Computed values

With PBEsol, we obtain for SrAlSiO4F in C2/c a static dielectric constant of 9.3.
With PBEsol+D3, we obtain for LiSrSb in P-6m2 a formation energy of -0.91 eV/atom.
Calculations on PbZn2CdSe2Te2 in Cm with OFR2 yield a formation energy of -0.48 eV/atom.
Calculations on MnP-type WP (+3% (001) biaxial strain) with LDA yield a density of states within about 0.2 eV of the Fermi level of 0.485 states/eV per atom.
With r²SCAN+D3(BJ)-ATM, we obtain for Nb3Cu2 in I4/mmm a calculated band gap of 0.00 eV.
With PBEsol, we obtain for ordered Hf0.75Zr0.25N in P4/mmm a density of states within about 0.2 eV of the Fermi level of 0.296 states/eV per atom, a shear modulus (Hill average) of 165.9 GPa, a Young's modulus (Hill average) of 415.9 GPa, an elastic constant C11 of 493.4 GPa, an elastic constant C12 of 235.0 GPa and an elastic constant C13 of 115.7 GPa.
Calculations on ordered Mo0.75W0.25N in P-6m2 (-0.8% [11-20] uniaxial strain) with revTPSS yield a density of states within about 0.2 eV of the Fermi level of 0.505 states/eV per atom.
Calculations on K2NaSc3Se6 in Cm with r²SCAN+D3(BJ) (remark: doubtful: it includes the strain energy of another functional's geometry) yield an energy of mixing from KScSe2 and NaScSe2 in the R3m structure of 12.07 meV/atom.
With PBEsol, we obtain for ordered Cs0.5K0.5SbO2 in C2 (remark: doubtful: it relaxed to a cell whose proportions differ from the given one's by over 8%) a mean electronic relative permittivity of 3.604 and a long-wavelength refractive index (mean over directions) of 1.899.
Calculations on SrBe2PAs in I4mm with HSE06 yield a calculated smallest direct gap of 1.375 eV.
Calculations on Al2TeSSe in Cc with HSE06 yield a calculated smallest direct gap of 3.342 eV.
Calculations on PtZn2 in P-3m1 (in the unit cell of PtAu2) with r2SCAN (remark: without LO-TO splitting) yield a highest zone-center phonon frequency of 131 cm-1.